First-principles data

Cd4Zn2S5Se [P3m1], Au substituting for Cd (site 1 of 4), 1 in 12 by r2SCAN → substitution energy E_sub 2.13 eV
α-FeSO4 [Cmcm], neutral Fe-on-S antisite, 36-atom cell by r2SCAN → average outward displacement of the defect's nearest neighbors 0.374 angstrom, largest atomic shift in the host crystal 0.384 angstrom
HfGa2Cd3O8 [Cm, no. 8], Hf_{Cd} (q = 0) (site 3 of 3), 28-atom host supercell, chemical potentials taken from the elemental phases by vdW-DF-cx (remark: doubtful: it includes the strain energy of another functional's geometry) → defect formation enthalpy ΔHf -4.52 eV
Ag7Pt3, thin (110)-oriented layer, thickness ≈ 9 Å, indexed as {111} in the underlying cubic cell, Hg substituted for the outermost Ag by HSE06 → calculated electronic band gap 0.00 eV
Ir3Co5RhTi3 [P2/m, no. 10] by HSE12s → DOS within ~0.4 eV of EF 0.506 states/eV per atom
GaZnRu2Sc4 [R-3m, no. 166] by rev-vdW-DF2 → DOS within ~0.2 eV of EF 0.574 states/eV per atom
ordered Mg0.5Hg0.5O(001) surface [C2/c, no. 15], t_film = 5.3 Å by HSE06 → calculated minimum direct band gap 4.133 eV
Zn3AuMg4 [R-3m, no. 166], Ag_{Au}, 1/4 substitution by r2SCAN → DOS within ~0.4 eV of EF 0.283 states/eV per atom
CuUGe(11-20) surface [P-6m2, no. 187], t_film = 10.2 Å by PBEsol → magnetic moment per atom 0.88 μB/atom
Ca3N2(10-11) surface [P-3m1, no. 164], t_film = 14.8 Å by WC (remark: doubtful: it includes the strain energy of another functional's geometry) → specific surface energy 0.74 J/m²
La8GeSe4S3 [R-3m, no. 166], Ge_{i} (q = 0), cell size N_atoms = 32 by r2SCAN → DOS within ~0.4 eV of EF 0.440 states/eV per atom
ZnAgAu6Ba2(010) surface [C2/m, no. 12], t_film = 6.9 Å by MACE-MPA-0 (machine-learned potential) (remark: doubtful) → specific surface energy 0.49 J/m²